Calculated properties

At the r²SCAN+rVV10 level, tetragonal GaAuTe2(211) (P42/mbc) shows a surface energy of 0.41 J/m2. At the r²SCAN+rVV10 level, the (20-1) surface of Rb3AsTe3 (C2/c) shows a surface energy of 0.28 J/m2. According to r2SCAN, the (100) surface of TlPb2InSe4 (Cmmm) has a surface energy of 0.28 J/m2. According to r2SCAN, cubic NH4Ga4F12(321) (I-43m) (remark: perhaps lowered by a distortion) has a surface energy of 0.09 J/m2. At the r2SCAN level, monoclinic Ce3La7Ca3N13(10-2) (Cm) (remark: may be polar) shows a surface energy of 1.08 J/m2. According to r²SCAN+rVV10, orthorhombic HgAg2Cl4(001) (Cmmm) has a surface energy of 0.27 J/m2. At the r2SCAN level, the (110) surface of PrRe4B4 (P42/n) shows a surface energy of 2.12 J/m2. According to r2SCAN, the (103) facet of tetragonal CaFe2As2 (Ca122) (I4/mmm) has a surface energy of 0.68 J/m2. According to r2SCAN, the (10-12) surface of WB (P63/mmc) (remark: perhaps lowered by a distortion) has a surface energy of 2.29 J/m2. According to r²SCAN+rVV10, the (211) surface of Ta5SiSb2 (I4/mcm) has a surface energy of 1.93 J/m2. According to r2SCAN, the (001) surface of Ta2ZnAl5 (P4/mmm) has a surface energy of 2.14 J/m2. According to r2SCAN, orthorhombic AlInO3(120) (Pna21) has a surface energy of 1.42 J/m2. At the r²SCAN+rVV10 level, orthorhombic ZnCd2HgMg4Sb16(010) (I222) shows a surface energy of 0.45 J/m2. According to r2SCAN, rhombohedral Th4La3N7(10-11) (R3) has a surface energy of 1.27 J/m2. At the r²SCAN+rVV10 level, rhombohedral Se9Te3(02-21) (R3) shows a surface energy of 0.26 J/m2. According to r2SCAN, hexagonal AgBaSb(11-24) (P63/mmc) has a surface energy of 0.61 J/m2. At the r2SCAN level, trigonal Sc3SiTe2(01-12) (P-3m1) shows a surface energy of 0.59 J/m2. At the r2SCAN level, tetragonal Zn3HgPt4(001) (P4/nmm) shows a surface energy of 0.28 J/m2. According to r2SCAN, orthorhombic TaLiCs2O4(010) (Cmc21) has a surface energy of 0.16 J/m2. At the LDA level, orthorhombic TcMo2VU8(012) (Pmmm) shows a surface energy of 2.64 J/m2. At the r2SCAN level, the (131) surface of Zr3GeO (Cmcm) shows a surface energy of 1.68 J/m2. At the r2SCAN level, orthorhombic PtCaO3(001) (Cmcm) shows a surface energy of 1.74 J/m2. At the r2SCAN level, the (111) surface of USi3 (Pm-3m) shows a surface energy of 1.24 J/m2. According to r2SCAN, the (301) surface of BaPbLa2Ga2O8 (P21) has a surface energy of 0.98 J/m2. According to r2SCAN, the (110) surface of HgCdZn2S4 (I-42m) has a surface energy of 0.43 J/m2. At the r²SCAN+rVV10 level, the (111) surface of CaGd2ThAs4 (P2/m) shows a surface energy of 0.83 J/m2. At the r2SCAN level, trigonal Nb7LaO19(10-11) (P321) shows a surface energy of 1.07 J/m2. According to r²SCAN+rVV10, the (010) facet of orthorhombic CuC2N3 (copper(I) dicyanamide) (Cmcm) has a surface energy of 0.21 J/m2. At the r²SCAN+rVV10 level, cubic Cu3GeS4(100) (P-43m) shows a surface energy of 0.78 J/m2. At the r²SCAN+rVV10 level, orthorhombic Ca4LiNaSb2O2(102) (Pmm2) (remark: may be polar) shows a surface energy of 0.86 J/m2. At the r2SCAN level, cubic In4Zn12MgLi12Ge16(211) (I-43m) (remark: perhaps lowered by a distortion) shows a surface energy of 0.64 J/m2. At the r2SCAN level, orthorhombic IrHo2(010) (Pnma) shows a surface energy of 1.13 J/m2.